Calculated properties

At the scalar-relativistic Hartree-Fock level, the isolated neutral In–Hf diatomic system (lowest electronic state found, head-on collision, by centre-of-mass energy) (remark: not checked against measurements) shows a distance of closest approach (at 300 eV) of 0.973 Å, a distance of closest approach (at 1000 eV) of 0.732 Å and a distance of closest approach (at 3000 eV) of 0.538 Å.
At the scalar-relativistic MP2 level, the isolated neutral Si–Sr diatomic system (lowest electronic state found, head-on collision, by centre-of-mass energy) (remark: not checked against measurements) shows a distance of closest approach (at 1000 eV) of 0.515 Å and a distance of closest approach (at 3000 eV) of 0.3378 Å.
According to scalar-relativistic PBE0, the isolated neutral B–Te diatomic system (lowest electronic state found, head-on collision, by centre-of-mass energy) (remark: not checked against measurements) has a distance of closest approach (at 1000 eV) of 0.4065 Å and a distance of closest approach (at 3000 eV) of 0.2561 Å.
According to scalar-relativistic r2SCAN, the isolated neutral I–Hf diatomic system (lowest electronic state found, head-on collision, by centre-of-mass energy) (remark: not checked against measurements) has a distance of closest approach (at 300 eV) of 0.997 Å, a distance of closest approach (at 1000 eV) of 0.743 Å and a distance of closest approach (at 3000 eV) of 0.548 Å.
According to scalar-relativistic ωB97M-V, the isolated neutral Sn–Ir diatomic system (lowest electronic state found, head-on collision, by centre-of-mass energy) (remark: not checked against measurements) has a distance of closest approach (at 1000 eV) of 0.752 Å and a distance of closest approach (at 3000 eV) of 0.555 Å.
At the scalar-relativistic r2SCAN level, the isolated neutral He–Al diatomic system (lowest electronic state found, head-on collision, by centre-of-mass energy) (remark: not checked against measurements) shows a distance of closest approach (at 1 eV) of 1.693 Å, a distance of closest approach (at 3 eV) of 1.312 Å, a distance of closest approach (at 10 eV) of 1.004 Å, a distance of closest approach (at 30 eV) of 0.764 Å, a distance of closest approach (at 100 eV) of 0.515 Å and a distance of closest approach (at 300 eV) of 0.3009 Å.
According to scalar-relativistic ωB97M-V, the isolated neutral P–Bi diatomic system (lowest electronic state found, head-on collision, by centre-of-mass energy) (remark: not checked against measurements) has a distance of closest approach (at 300 eV) of 0.852 Å, a distance of closest approach (at 1000 eV) of 0.608 Å and a distance of closest approach (at 3000 eV) of 0.4223 Å.
According to scalar-relativistic r2SCAN, an isolated pair of neutral As and Nb atoms (lowest electronic state found, head-on collision, by centre-of-mass energy) (remark: not checked against measurements) has a distance of closest approach (at 1000 eV) of 0.619 Å and a distance of closest approach (at 3000 eV) of 0.4431 Å.
At the scalar-relativistic Hartree-Fock level, the isolated neutral Zn–Re diatomic system (lowest electronic state found, head-on collision, by centre-of-mass energy) (remark: not checked against measurements) shows a distance of closest approach (at 300 eV) of 0.876 Å, a distance of closest approach (at 1000 eV) of 0.657 Å and a distance of closest approach (at 3000 eV) of 0.4827 Å.
According to scalar-relativistic ωB97M-V, the isolated neutral Be–Se diatomic system (lowest electronic state found, head-on collision, by centre-of-mass energy) (remark: not checked against measurements) has a distance of closest approach (at 1 eV) of 1.437 Å, a distance of closest approach (at 3 eV) of 1.367 Å, a distance of closest approach (at 10 eV) of 1.214 Å, a distance of closest approach (at 30 eV) of 0.995 Å, a distance of closest approach (at 100 eV) of 0.716 Å and a distance of closest approach (at 300 eV) of 0.511 Å.
According to scalar-relativistic LDA, the isolated neutral Ga–Ge diatomic system (lowest electronic state found, head-on collision, by centre-of-mass energy) (remark: not checked against measurements) has a distance of closest approach (at 1 eV) of 1.731 Å, a distance of closest approach (at 3 eV) of 1.641 Å, a distance of closest approach (at 10 eV) of 1.464 Å, a distance of closest approach (at 30 eV) of 1.249 Å, a distance of closest approach (at 100 eV) of 1.001 Å and a distance of closest approach (at 300 eV) of 0.796 Å.
According to scalar-relativistic PBE0, an isolated pair of neutral Ar and Mn atoms (lowest electronic state found, head-on collision, by centre-of-mass energy) (remark: not checked against measurements) has a distance of closest approach (at 1 eV) of 2.304 Å, a distance of closest approach (at 3 eV) of 1.888 Å, a distance of closest approach (at 10 eV) of 1.537 Å, a distance of closest approach (at 30 eV) of 1.232 Å, a distance of closest approach (at 100 eV) of 0.922 Å and a distance of closest approach (at 300 eV) of 0.700 Å.